r2SCAN run on AlVO4 (I-4) finished: calculated density = 1.93 g/cm3
r2SCAN+U run on Rb3CeF6 (Fm-3m) finished: calculated density = 3.58 g/cm3
r2SCAN run on Ti3Sn2O10 (Cmm2) finished: calculated density = 5.40 g/cm3
r2SCAN run on Ag2GeTeO6 (R3, rhombohedral) finished: calculated density = 6.60 g/cm3
r2SCAN run on KZn(BH4)Cl2 (P2_1/m, monoclinic) finished: calculated density = 2.03 g/cm3
r2SCAN run on SrLa2Pd (Cmcm, orthorhombic) finished: calculated density = 5.58 g/cm3
r2SCAN run on Na4Zr2Si3O12 (R-3c) finished: calculated density = 3.39 g/cm3
r2SCAN+U run on ZnV3O(PO4)3 (P21) finished: calculated density = 3.58 g/cm3
r2SCAN run on Ca2Pt4Ge3Bi (P-4m2) finished: calculated density = 10.5 g/cm3
r2SCAN+rVV10 run on zirconium tungstomolybdate (P3m1, trigonal) finished: calculated density = 4.96 g/cm3
r2SCAN run on CaAgO2 (Cmme, orthorhombic) finished: calculated density = 5.63 g/cm3
r2SCAN run on FeRuAl2 (P4/mmm, tetragonal) finished: calculated density = 6.79 g/cm3
r2SCAN run on CaCuPdF6 (P42nm) finished: calculated density = 4.41 g/cm3
r2SCAN run on ScAu2Zn2 (P2_1/m, monoclinic) (remark: elastically unstable) finished: calculated density = 11.3 g/cm3
r2SCAN run on Zn3Ga (I4/mmm, tetragonal) (remark: elastically unstable) finished: calculated density = 7.32 g/cm3
r2SCAN run on YZrZn6 (P-6m2) (remark: elastically unstable) finished: calculated density = 6.97 g/cm3